Computed values

A Bi–Zn defect pair (Bi_{Si}–Zn_{Si}) in diamond cubic Si (ground-state structure at each charge state q) was studied in DD-r²SCAN, where its V_rel (q = -1, E_F = VBM) equals 16.0 Å³, its relaxation volume of the defect with charge -1, electron chemical potential at the CBM equals 18.7 Å³, its slope of defect formation energy vs. (001) biaxial tensile strain, charge state -1, Fermi level at VBM equals -125 meV/%, its strain derivative of the defect formation energy for uniaxial stress along [110] (tensile strain positive), charge state -1, E_F at the VBM, minimum over defect orientations equals -63 meV/% and its upper limit over orientations of the formation energy vs. tensile strain slope, uniaxial stress along [110], charge -1, Fermi energy at the valence band edge equals -54 meV/%.

F hopping between interstitial positions in MoN [Pnma] (highest TS for 3D diffusion, F coordination: 3 N + 4 Mo, off-lattice host N) was studied in r²SCAN (remark: rough, from a coarse k-mesh), where its trace of the relaxation volume tensor equals 13.2 Å³.

Au replacing Si in 3C-SiC [F-43m] (ground-state structure at each charge state q) was studied in r²SCAN (remark: the spin is unsure; not checked against measurements), where its V_rel (q = +1, E_F = VBM) equals 8.1 Å³, its relaxation volume of the defect with charge +1, electron chemical potential at the CBM equals 7.7 Å³, its slope of defect formation energy vs. (001) biaxial tensile strain, charge state +1, Fermi level at VBM equals -156 meV/%, its strain derivative of the defect formation energy for uniaxial stress along [110] (tensile strain positive), charge state +1, E_F at the VBM, minimum over defect orientations equals -83 meV/% and its upper limit over orientations of the formation energy vs. tensile strain slope, uniaxial stress along [110], charge +1, Fermi energy at the valence band edge equals -83 meV/%.

Within HSE06, a Cd–Mg defect pair (Cd_{Ga}–Mg_{Ga}) in wurtzite GaN (ground-state structure at each charge state q) (remark: not checked against measurements) is found to have a V_rel (q = -1, E_F = VBM) of 11.8 Å³, a relaxation volume of the defect with charge -1, electron chemical potential at the CBM of 5.7 Å³, a slope of defect formation energy vs. (001) biaxial tensile strain, charge state -1, Fermi level at VBM of -265 meV/% and a dE^f/dε under [100] uniaxial tension, charge state -1, E_F = E_V of -90 meV/%.

Within DD-r²SCAN, Ga on Al's site next to N on O's site in alpha-Al2O3 [R-3c] (in its lowest form at each charge) (remark: not checked against measurements) is found to have a relaxation volume of the defect with charge 0 of 5.1 Å³.

A Hf–Mg defect pair (Hf_{Ga}–Mg_{Ga}) in beta-Ga2O3 (ground-state structure at each charge state q) was studied in HSE06 (remark: not checked against measurements), where its relaxation volume of the defect with charge 0 equals 10.6 Å³, its biaxial strain coefficient of the formation energy, (001) plane, tensile strain positive, charge state q = 0 equals -168 meV/% and its strain coefficient of the formation energy for uniaxial stress along [100], tension positive, charge state q = 0 equals -41 meV/%.

A Be–vacancy defect pair (Be_{Ca}–V_{Ca}) in CaF2 [Fm-3m] (in the lowest-energy configuration along its migration path) was studied in HSE06 (remark: not checked against measurements), where its V_rel (q = -2, E_F = VBM) equals 18.3 Å³ and its relaxation volume of the defect with charge -2, electron chemical potential at the CBM equals -6.1 Å³.

Within HSE06, S on N's site next to Zn on Al's site in wurtzite AlN [P63mc] (in its lowest form at each charge) (remark: not checked against measurements) is found to have a relaxation volume of the defect with charge 0 of 14.9 Å³, a biaxial strain coefficient of the formation energy, (001) plane, tensile strain positive, charge state q = 0 of -281 meV/%, a lowest slope of formation energy vs. tensile strain among defect orientations, uniaxial stress along [100], charge 0 of -108 meV/% and a highest slope of formation energy vs. tensile strain among defect orientations, uniaxial stress along [100], charge 0 of -96 meV/%.